| Formula | Case | Functional | Remark | Result |
|---|---|---|---|---|
| dissociation step MoO((CH3)3CN)(ad) → MoO(ad) + (CH3)3CN(ad) on the Mo(111) slab | - | r2SCAN+rVV10//rev-vdW-DF2 | this method puts whole depositions too far uphill | ΔE of reaction with adsorbates at infinite separation 0.81 eV |
| decomposition of surface-bound CH2NCH to surface-bound CH2N and CH on silicon-terminated tetragonal WSi2(112) | - | rev-vdW-DF2 | not checked against measurements; the surface itself rearranges | ΔE of reaction with adsorbates at infinite separation -0.66 eV |
| the reaction SiHSiH* → 2 SiH* on Ru(10-15) | - | r2SCAN+rVV10//rev-vdW-DF2 | not checked against measurements; an adsorbate has partly split | ΔE of reaction with adsorbates at infinite separation -0.21 eV |
| Si(100)-(2×1) slab fully H-capped at the dimers, one H per dimer atom | etch step H(g) → H (on its neighbour Ge), with the surface's Si-Ge parted (the first reaction of H• near the Si-Ge back bond of (*Ge)2(*SiH)SiH; Ge in place of two of the site's Si neighbours), A = 1.18 nm² per surface cell | HSE06-D3(BJ)//r2SCAN+rVV10 with a ωB97M-V cluster correction | not checked against measurements | energy change from the separated reactants to the product -0.81 eV |
| reaction NbCp(CO)4* → NbCp(CO)3* + CO* on Si-terminated NbSi2(10-12) | - | r2SCAN+rVV10//rev-vdW-DF2 | this method puts whole depositions too far uphill; the surface itself rearranges | ΔE of reaction with adsorbates at infinite separation -1.46 eV |
| bare Cu(111) | reaction HfCp(NMe2)3 → C11H22HfN3* + H* (by C-H scission; HfCp(NMe2)3 = (cyclopentadienyl)tris(dimethylamido)hafnium) at a full inhibitor layer of ethanol (bound by EtOH → C2H5O* + ½ H2; 4.7 per nm²), 1.48 nm² cell | rev-vdW-DF2//r2SCAN+rVV10 | not checked against measurements; a product has no bond to the surface, and might desorb; the inhibitors move aside, over an unknown barrier | ΔE_rxn (separated reactants → adsorbed products) 0.72 eV |
| amorphous Ta2O5 surface with an OH density of 4.7 nm⁻² | reaction O-H* + Ru(EtCp)2 → O-Ru(EtCp)* + EtCpH (Ru(EtCp)2 = bis(ethylcyclopentadienyl)ruthenium), slab cell with a surface area of 1.27 nm² | rev-vdW-DF2//r2SCAN+rVV10 | not checked against measurements; one patch of a glass that a learned potential made; the slab has a lower form | ΔE_rxn (separated reactants → adsorbed products) 0.07 eV; reaction energy from the separated reactants to the separated products 0.96 eV; desorption energy E_des of the gas-phase product 0.89 eV |
| Al(CH2CHCH2)Cl2(a) → AlCl2(a) + CH2CHCH2(a), NiAl(110), Al/Ni termination | - | RPBE//rev-vdW-DF2 | this method puts whole depositions too far uphill | ΔE of reaction with adsorbates at infinite separation 0.16 eV |
| reaction Ir(acac)2* + H* → Ir(acac)* + Hacac* on Al/Ir-terminated IrAl(110) | Hacac: acetylacetone (enol), acac: acetylacetonate | r2SCAN+rVV10//rev-vdW-DF2 | this method puts whole depositions too far uphill | ΔE of reaction with adsorbates at infinite separation 0.21 eV |
| amorphous HfO2 with no terminating surface groups | reaction [C2H6N]* + HfCl4 → Cl* + [C2H6N]HfCl3* at a full inhibitor layer of (dimethylamino)trimethylsilane (bound by SiMe3(NMe2) → SiC3H9* + C2H6N*; 0.8 per nm²), slab cell with a surface area of 1.19 nm² | r2SCAN+rVV10 | not checked against measurements; one patch of a glass that a learned potential made; other bonds change too | reaction energy from the separated reactants to the separated products -0.28 eV |
| the reaction SiBr4* → SiBr3* + Br* on Si-terminated C49-TiSi2(021) (axes a < c < b) | - | r2SCAN+rVV10//rev-vdW-DF2 | not checked against measurements | ΔE of reaction with adsorbates at infinite separation -1.52 eV |
| process Ti(NH2)I3(a) → Ti(HI)(NH)I2(a) at the N/Ti-terminated TiN(100) surface | - | RPBE//rev-vdW-DF2 | this method puts whole depositions too far uphill | ΔE of reaction with adsorbates at infinite separation 2.18 eV |
| clean W(110) | reaction MoCl4* → MoCl3* + Cl* (further dissociation; following MoCl5 → MoCl4* + Cl*; the grafted Mo is bonded to four W of the surface), lateral cell area of 1.13 nm² | rev-vdW-DF2//r2SCAN+rVV10 | not checked against measurements | ΔE_r (product at best site found) -0.12 eV |
| reaction Ni(tmeda)Cl2* + SiI3* → Ni(tmeda)Cl* + SiClI3* on Si-terminated NiSi2(111) | tmeda: tetramethylethylenediamine | rev-vdW-DF2 | this method puts whole depositions too far uphill | ΔE of reaction with adsorbates at infinite separation -0.54 eV |
| hydroxylated (101) surface of α-cristobalite SiO2, 4.9 OH nm⁻², all single silanols | reaction O-H* + Hf(NEt2)4 → O-Hf(NEt2)3* + HNEt2 (first ligand exchange), lateral cell area of 1.63 nm² | ωB97M-V//r2SCAN+rVV10 | not checked against measurements; other bonds change too | reaction energy from separated reactants to separated products -2.91 eV |
| the reaction CH2CH* → CH2C* + H* on Ni/Si-terminated NiSi(010) (axes b < a < c) | - | r2SCAN+rVV10//rev-vdW-DF2 | not checked against measurements | ΔE of reaction with adsorbates at infinite separation -0.11 eV |